crystal & case & functional & remark & transition level above valence band of 4H-SiC (+2/+1) [eV] \\
\hline
an O vacancy with added H and OH near the interface of nitrided SiO2 on the polar faces of 4H-SiC & 0.9 Å into the amorphous SiO2 from interface 1, the Si face, (0001), of 4H-SiC against nitrided SiO2 & TASK & one site in one model; a metastable level in HSE06; a lower structure may be missing; its rebonding leaves an atom further out short of a bond; the defect moves or rebonds away from this site; the same calculation in HSE06 missed its lab check & 1.71 \\